First-principles data

PBE+D3(BJ) gives the CuAl₃(10-10) surface [P-3m1, trigonal] (film 9.6 angstroms in thickness) a DOS within ~0.2 eV of E_F of 0.315 states/eV per atom.
DFT-PBEsol gives a (110)-oriented film of Fe (iron) (around 11 angstroms thick, outermost iron swapped out for palladium) (remark: doubtful) a DOS within ~0.2 eV of E_F of 1.381 states/eV per atom, a spin polarization near the Fermi level of -10.83 % and a largest local spin magnetic moment μ_spin of 2.251 μ_B.
DFT-PBEsol predicts that GeSiCSn [R3m, rhombohedral] has a DOS within ~0.2 eV of E_F of 0.056 states/eV per atom.
DFT-r2SCAN predicts that CaF2-type cobalt disilicide has a DOS within ~0.2 eV of E_F of 0.324 states/eV per atom and a mean Fermi velocity ⟨v_F⟩ of 7.873 10⁵ m/s.
DFT-PBE predicts that CoCuSn₂ [P-3m1, trigonal] has a DOS within ~0.2 eV of E_F of 0.623 states/eV per atom and a mean Fermi velocity ⟨v_F⟩ of 5.541 10⁵ m/s.
PBE+D3(BJ) gives LuVS₆ [Pm, monoclinic] a DOS within ~0.2 eV of E_F of 0.287 states/eV per atom.
DFT-PBEsol gives the V₂CP MAX phase(11-20) surface (film 4.6 angstroms in thickness) a DOS within ~0.2 eV of E_F of 0.820 states/eV per atom.
DFT-PBEsol gives a (0001)-oriented film of Sb (antimony) (around 15 angstroms thick, outermost antimony swapped out for arsenic) a DOS within ~0.2 eV of E_F of 0.162 states/eV per atom.